Computed values

Q: What does RPBE give for O-vacancy defect near the interface of an amorphous SiO2 film on amorphous InGaZnO4 (model #2) (5.4 Å into the amorphous SiO2 from interface 1, total charge 0, reaction: Si-Si + NH3 → Si-NH2 + H-Si) (remark: one path at one site in one model; not checked against measurements)?
A: The ΔEIS vs. neutral site + NH3(g) is 0.13 eV, the energy at the top of the minimum-energy path relative to the unreacted neutral site and isolated NH3 is 2.34 eV and the final-state energy relative to the isolated neutral site and gas-phase NH3 is 0.67 eV.